Computed values

Within r2SCAN+SOC, IrRhCuSi [F-43m] is found to have a DOS within ~0.2 eV of E$_{F}$ of 0.337 states/eV per atom and a mean Fermi speed of 6.265 10⁵ m/s.
trigonal MoSiC$_{2}$ [P3m1] was studied in vdW-DF-C09, where its DOS within ~0.2 eV of E$_{F}$ equals 0.425 states/eV per atom.
tetragonal Hf$_{3}$Ru$_{2}$Ni [P4/mmm] (constrained to the Hf$_{3}$Ru$_{2}$Ir lattice) was studied in DFT-HSE06, where its DOS within ~0.2 eV of E$_{F}$ equals 0.529 states/eV per atom.
ScZr4In [Cmmm] was studied in AM05, where its DOS within ~0.2 eV of E$_{F}$ equals 1.190 states/eV per atom.
Within DFT-r2SCAN, tetragonal TaNbAl$_{6}$ [P4/mmm] (constrained to the TaNbW$_{6}$ lattice) is found to have a DOS within ~0.2 eV of E$_{F}$ of 0.998 states/eV per atom.
Within SCAN, cubic TiPtNiAl [F$\bar{4}$3m] is found to have a DOS within ~0.2 eV of E$_{F}$ of 0.758 states/eV per atom and a mean Fermi speed of 3.218 10⁵ m/s.
orthorhombic Ni$_{5}$Al$_{3}$ [Cmmm] ((100) biaxial strain, ε = +1%) was studied in DFT-PBEsol, where its DOS within ~0.2 eV of E$_{F}$ equals 0.509 states/eV per atom, its strain energy equals 1.425 meV atom⁻¹ and its direction-averaged in-plane stress σ$_{ip}$ (positive for tension) equals 1.573 GPa.
Within DFT-HSE06, hexagonal HfCuZn$_{4}$ [P6/mmm] (constrained to the HfPdZn$_{4}$ lattice) is found to have a DOS within ~0.2 eV of E$_{F}$ of 0.343 states/eV per atom.